DFT results

Crystal & Case & Functional & Remark & Net Bader charge per area of the lower IrAl [e/nm²] & Net Bader charge per area of the TiN [e/nm²] & Net Bader charge per area of the upper IrAl [e/nm²] \\
\hline
CsCl-type IrAl(110) / 4 atomic planes of rock-salt TiN(001) / CsCl-type IrAl(110) junction & layers given from bottom to top, coincidence supercell of 7:10:7 surface cells, strain ≤ 0.6%, close-packed directions rotated by 9° then 9° from one crystal to the next & r2SCAN meta-GGA & an idealized interface & -1.6 & 3.1 & -1.6 \\